With r2SCAN meta-GGA, we obtain for S_C at the Si core of the 30° Shockley partial dislocation in cubic SiC (silicon carbide) (F-43m) (Burgers vector 1/6⟨112⟩, line along ⟨110⟩, glide plane (111), core structure: glide set, with its core atoms paired along the line, one defect per 12.3 Å of line) a distance from S to its nearest atom (in the bulk, charge +2) of 2.18 Å and a Löwdin charge of S (in the bulk, charge +2) of 0.02 e.
With GGA-PBEsol, we obtain for the S interstitial at a ⟨100⟩ edge dislocation in cubic Mo (molybdenum) (Im-3m) (slip vector ⟨100⟩ on (011), line sense along ⟨011⟩, one defect per 8.9 Å of dislocation length) a distance from S to its nearest atom (in the bulk) of 2.14 Å and a Löwdin charge of S (in the bulk) of 0.31 e.